Compound  System  Method  Remark  Result
H2O2* + O* → OOH* + OH* over Mo(110) at an O precoverage of 10.7 per nm²  slab area 1.12 × 10⁻¹⁴ cm² per cell  harmonic transition-state theory on rev-vdW-DF2  this method missed its lab check on clean surfaces' barriers; a bond is so stretched that an adsorbate may be little more than its pieces; a pose with a barely broken bond is lower; includes a transfer of charge that depends on the cell, and is probably overstated; an adsorbed state may be short-lived; the layer has a lower arrangement that the search missed; the layer rearranges into a higher form than its reference, and a lower one may exist; only an estimate, as no saddle converged  300 °C reverse rate constant per site at unit coverages, log10(k/s⁻¹) 2.9
the reaction Si2H6* → SiH3SiH2* + H* on Ru(10-15) precovered with 2.4 Me-amd per nm²  1.69 nm² cell, Me-amd: N,N'-dimethylacetamidinate  harmonic transition-state theory on RPBE//rev-vdW-DF2  an adsorbate has partly split; an adsorbed state may be short-lived  300 °C reverse rate constant per site at unit coverages, log10(k/s⁻¹) 10.2
H transfer to the surface, BH2OC(CF3)(CHC(CF3)(O))* → BHOC(CF3)(CHC(CF3)(O))* + H*, on Ir(211)  -  harmonic transition-state theory on r²SCAN+rVV10//rev-vdW-DF2  the same calculation in rev-vdW-DF2 missed its lab check on barriers; the barrier may be far too high, as the path may not begin at the reactant's lowest pose  300 °C reverse rate constant per site at unit coverages, log10(k/s⁻¹) 4.1
reaction H2* → 2 H* on Ni/Si-terminated NiSi(111) precovered with 6.9 Cl per nm²  slab area 1.16 × 10⁻¹⁴ cm² per cell  harmonic transition-state theory on RPBE//rev-vdW-DF2  the layer rearranges into a higher form than its reference, and a lower one may exist; DFT didn't follow the whole path  300 °C reverse rate constant per site at unit coverages, log10(k/s⁻¹) 9.1
dissociation of adsorbed Si3H8 into SiH3SiHSiH3* and H* on Si-terminated CoSi2(111) bearing 1.3 ⁱPr-amd per nm²  1.49 nm² cell, iPr-amd: N,N'-diisopropylacetamidinate  harmonic transition-state theory on r²SCAN+rVV10//rev-vdW-DF2  the same calculation in rev-vdW-DF2 missed its lab check on clean surfaces' barriers; an adsorbed state may be short-lived  300 °C reverse rate constant per site at unit coverages, log10(k/s⁻¹) -1.9
reaction Al(CH3)3* → Al(CH3)2* + CH3* on Al-terminated RuAl(100) precovered with 3.1 (Cp) per nm²  slab area 1.61 × 10⁻¹⁴ cm² per cell  harmonic transition-state theory on RPBE//rev-vdW-DF2  an adsorbed state may be short-lived; the barrier may be far too high, as the path may not begin at the reactant's lowest pose  300 °C reverse rate constant per site at unit coverages, log10(k/s⁻¹) -6.3
elementary step H2* → 2H* on Rh(211) in the presence of 2.2 acac* per nm²  1.78 nm² cell, acac: acetylacetonate  harmonic transition-state theory on RPBE//rev-vdW-DF2  -  300 °C reverse rate constant per site at unit coverages, log10(k/s⁻¹) 9.5; log₁₀ of the reaction probability per gas-surface collision at 300 °C, without blocking by the layer -1.1
the reaction Ti(cyclo[CCHCHCHCH])(CH3)2(Cp)* → Ti(CH3)2(Cp)* + cyclo[CCHCHCHCH]* on Si/Ti-terminated C54-TiSi2(131) (axes a < b < c)  -  harmonic transition-state theory on r²SCAN+rVV10//rev-vdW-DF2  the same calculation in rev-vdW-DF2 missed its lab check on barriers  300 °C reverse rate constant per site at unit coverages, log10(k/s⁻¹) -13.7
surface reaction Si3H8* → SiH3SiHSiH3* + H* on CsCl-type RuSi (110), Ru/Si-terminated, carrying 7.2 Cl per nm² beforehand  slab area 0.97 × 10⁻¹⁴ cm² per cell  harmonic transition-state theory on rev-vdW-DF2  this method missed its lab check on clean surfaces' barriers; the surface itself rearranges; the layer rearranges into a higher form than its reference, and a lower one may exist; an adsorbate has partly split; an adsorbed state may be short-lived; the barrier may be too high, as the path starts above the reactants' lowest state  300 °C reverse rate constant per site at unit coverages, log10(k/s⁻¹) 6.5
SiH3CH3* dissociation into SiH2CH3* and H* on Si-terminated NbSi2(10-12) with 5.2 preadsorbed I atoms per nm²  slab area 1.53 × 10⁻¹⁴ cm² per cell  harmonic transition-state theory on rev-vdW-DF2  this method missed its lab check on clean surfaces' barriers; the layer rearranges into a higher form than its reference, and a lower one may exist; the surface itself rearranges  300 °C reverse rate constant per site at unit coverages, log10(k/s⁻¹) 8.7